Calculated properties

B2GP-PLYP-D3(BJ)//ωB97X-D3(BJ) gives the dipolar dissociation (DD) channel e⁻ + HONO → [OH]⁻ + [NO]⁺ + e⁻ (gas phase) (parent molecule: nitrous acid) (remark: not checked against measurements) a thermochemical threshold energy at 0 K of 9.52 eV.

B2GP-PLYP-D3(BJ)//ωB97X-D3(BJ) predicts that the gas-phase dissociative electron attachment e⁻ + Al(OH)3 → Al(OH)2⁻ + OH (remark: not checked against measurements) has a thermochemical threshold energy at 0 K of 4.16 eV.

CCSD(T)//ωB97X-D3(BJ) predicts that the gas-phase ion-pair formation e⁻ + CH2Ph → Ph⁺ + CH2⁻ + e⁻ (parent molecule: benzyl radical) (remark: not checked against measurements) has a thermochemical threshold energy at 0 K of 12.83 eV.

B2GP-PLYP-D3(BJ)//ωB97X-D3(BJ) gives the gas-phase ion-pair formation e⁻ + SiH3(NEtMe) → SiH2(NEtMe)⁺ + H⁻ + e⁻ (remark: not checked against measurements) a thermochemical threshold energy at 0 K of 9.31 eV.

PBE0-D3(BJ)//ωB97X-D3(BJ) gives the gas-phase dissociative ionization e⁻ + W(CO)4(NCMe) → W(CO)3(NCMe)⁺ + CO + 2 e⁻ (NCMe: acetonitrile) (remark: not checked against measurements) a thermochemical threshold energy at 0 K of 8.96 eV.

B2GP-PLYP-D3(BJ)//ωB97X-D3(BJ) predicts that the gas-phase dissociative ionization e⁻ + Zr(O)H2 → Zr(O)H⁺ + H + 2 e⁻ (remark: not checked against measurements) has a thermochemical threshold energy at 0 K of 9.85 eV.

ωB97M-V//ωB97X-D3(BJ) predicts that S-atom loss on electron ionization of gaseous MoO2S (products: MoO2⁺ + S + 2 e⁻) (remark: not checked against measurements) has a thermochemical threshold energy at 0 K of 12.64 eV.

B2GP-PLYP-D3(BJ)//ωB97X-D3(BJ) gives the gas-phase dissociative electron attachment e⁻ + Rh(MeCp)(CO) → Rh(CO)⁻ + MeCp (remark: not checked against measurements; a ground state's spin is unsure) a thermochemical threshold energy at 0 K of 1.64 eV.

r2SCAN-D4//ωB97X-D3(BJ) predicts that e + CF3OO → O2 + CF3+ + 2e (dissociative ionization, gas phase) (parent molecule: trifluoromethylperoxyl radical) (remark: not checked against measurements) has a thermochemical threshold energy at 0 K of 10.54 eV.

CCSD(T)//ωB97X-D3(BJ) gives the process e⁻ + SiCl(NH3) → Si(NH3)⁻ + Cl (DEA, gas phase, product anion as loosely associated fragments) (remark: not checked against measurements) a thermochemical threshold energy at 0 K of 3.52 eV.

B2GP-PLYP-D3(BJ)//ωB97X-D3(BJ) predicts that the gas-phase dissociative ionization e⁻ + Si(iBu)Cl3 → Si(iBu)Cl2 + Cl⁺ + 2 e⁻ (remark: not checked against measurements) has a thermochemical threshold energy at 0 K of 17.59 eV.

ωB97M-V//ωB97X-D3(BJ) predicts that the formation of the AsHBr⁺/H⁻ ion pair in electron collisions with free AsH2Br molecules (remark: not checked against measurements) has a thermochemical threshold energy at 0 K of 10.88 eV.

r2SCAN-D4//ωB97X-D3(BJ) predicts that the process e⁻ + CH2FCHF2 → CHF2CHF⁻ + H (DEA, gas phase, product anion as loosely associated fragments) (parent molecule: 1,1,2-trifluoroethane) (remark: not checked against measurements) has a thermochemical threshold energy at 0 K of 2.39 eV.

PBE0-D3(BJ)//ωB97X-D3(BJ) predicts that the gas-phase ion-pair formation e⁻ + TiCpH3 → TiCpH2⁺ (rearranged) + H⁻ + e⁻ (remark: not checked against measurements) has a thermochemical threshold energy at 0 K of 7.91 eV.

ωB97M-V//ωB97X-D3(BJ) gives the gas-phase dissociative ionization e⁻ + TiCl3(SMe) → TiCl3 + SMe⁺ + 2 e⁻ (remark: not checked against measurements; unsure, as CCSD(T) disagrees) a thermochemical threshold energy at 0 K of 11.62 eV.

B2GP-PLYP-D3(BJ)//ωB97X-D3(BJ) predicts that dissociative electron attachment to gas-phase SiCl3(OSiH3) yielding SiCl2(OSiH3)⁻ + Cl (remark: not checked against measurements) has a thermochemical threshold energy at 0 K of 2.15 eV.

PBE0-D3(BJ)//ωB97X-D3(BJ) gives dissociative electron attachment to gas-phase AsFCl yielding AsF⁻ + Cl (remark: not checked against measurements) a thermochemical threshold energy at 0 K of 2.37 eV.

ωB97M-V//ωB97X-D3(BJ) predicts that the gas-phase dissociative ionization e⁻ + AlH(OEt) → Al(OEt)⁺ + H + 2 e⁻ (remark: not checked against measurements) has a thermochemical threshold energy at 0 K of 10.03 eV.

CCSD(T)//ωB97X-D3(BJ) predicts that the gas-phase dissociative ionization e⁻ + SnH2(py) → SnH(py) + H⁺ + 2 e⁻ (py: pyridine) (remark: not checked against measurements) has a thermochemical threshold energy at 0 K of 16.32 eV.

CCSD(T)//ωB97X-D3(BJ) gives electron-impact production of I⁺ from gaseous LuI with neutral Lu and 2 free electrons in the final state (remark: not checked against measurements; includes a large, rough spin-orbit shift; an atom's spin-orbit lowering may be too small) a thermochemical threshold energy at 0 K of 14.26 eV.

CCSD(T)//ωB97X-D3(BJ) predicts that F-atom loss on electron ionization of gaseous TeF4 (products: TeF3⁺ + F + 2 e⁻) (remark: not checked against measurements) has a thermochemical threshold energy at 0 K of 12.83 eV.

PBE0-D3(BJ)//ωB97X-D3(BJ) gives the gas-phase dissociative electron attachment e⁻ + GeFBr → GeBr⁻ + F (remark: not checked against measurements) a thermochemical threshold energy at 0 K of 3.83 eV.

CCSD(T)//ωB97X-D3(BJ) gives dissociative ionization of gaseous CH3CF2 into CH3CF + F⁺ + 2 e⁻ by electron impact (parent molecule: 1,1-difluoroethyl radical) (remark: not checked against measurements) a thermochemical threshold energy at 0 K of 21.92 eV.

ωB97M-V//ωB97X-D3(BJ) predicts that the gas-phase dissociative ionization e⁻ + BBr3(OMe2) → BBr3⁺ + Me2O + 2 e⁻ (remark: not checked against measurements) has a thermochemical threshold energy at 0 K of 10.98 eV.

r2SCAN-D4//ωB97X-D3(BJ) predicts that the gas-phase dissociative electron attachment e⁻ + InMe2(NH3) → InMe2⁻ + NH3 (remark: not checked against measurements) has a thermochemical threshold energy at 0 K of -0.64 eV.

CCSD(T)//ωB97X-D3(BJ) predicts that dissociative electron attachment to gas-phase SnOCl2 yielding SnCl2⁻ + O (remark: not checked against measurements) has a thermochemical threshold energy at 0 K of 0.80 eV.

PBE0-D3(BJ)//ωB97X-D3(BJ) gives the gas-phase electron-impact dissociative ionization e + N2F4 → NF2⁺ + NF2 + 2e (parent molecule: tetrafluorohydrazine) a thermochemical threshold energy at 0 K of 12.32 eV.

ωB97M-V//ωB97X-D3(BJ) gives the dipolar dissociation (DD) channel e⁻ + Bi(SH)2 → [SH]⁻ + [Bi(SH)]⁺ + e⁻ (gas phase) (remark: not checked against measurements) a thermochemical threshold energy at 0 K of 7.50 eV.

r2SCAN-D4//ωB97X-D3(BJ) gives dissociative ionization of gaseous TaClBr4 into TaClBr3 + Br⁺ + 2 e⁻ by electron impact (remark: not checked against measurements) a thermochemical threshold energy at 0 K of 14.84 eV.

B2GP-PLYP-D3(BJ)//ωB97X-D3(BJ) predicts that the gas-phase dissociative ionization e⁻ + BF3(OMe2) → BF2(OMe2) + F⁺ + 2 e⁻ (remark: not checked against measurements) has a thermochemical threshold energy at 0 K of 24.73 eV.

ωB97M-V//ωB97X-D3(BJ) predicts that the gas-phase ion-pair formation e⁻ + SnCl3(OMe) → SnCl2(OMe)⁺ + Cl⁻ + e⁻ (remark: not checked against measurements) has a thermochemical threshold energy at 0 K of 8.34 eV.

ωB97M-V//ωB97X-D3(BJ) gives the gas-phase dissociative electron attachment e⁻ + Te(NH2)(NEtMe) → Te(NH2)⁻ + NEtMe (remark: not checked against measurements) a thermochemical threshold energy at 0 K of 0.25 eV.